According to rev-vdW-DF2, Al(C2H5)3 on Al/Ir-terminated IrAl(110) with 2.9 preadsorbed PF3 per nm² (periodic surface cell of 1.02 square nanometres) (remark: a bond is so stretched that an adsorbate may be little more than its pieces; an adsorbed state may be short-lived; it may split as it lands) has a Bader charge on the adsorbate (net) of 0.41 e, a Δφ on adsorption of -0.36 eV and a wavenumber of the stiffest harmonic adsorbate mode of 3052 cm-1.